Simulation summary

Task: estimate the r2SCAN result for Ag6InSn in #65 (superlattice with a 1 + 1 repeat).
Answer: mean Sn–neighbor distance (12 nearest neighbors) 2.979 Å